Computed values

compound; functional; separation work [J/m²]; shortest interfacial contact distance [Å]; work function of WSi2 minus that of TiSi2 [eV]
tetragonal WSi2 (101) on a TiSi2 (010) (Fddd) substrate; r2SCAN+rVV10; 2.78; 2.28; 0.80